{"compound": "tin disulfide (SnS2)", "space_group": "I-42d, no. 122", "system": "(110)-oriented surface, thickness t = 6.1 Å", "experimental value": "bulk SnS2 (CdI2 type, P-3m1): smallest direct gap 2.88 eV (single crystal, forbidden direct transitions, optical absorption)", "method": "GW (G₀W₀@PBEsol)", "calculated smallest direct gap [eV]": 2.840}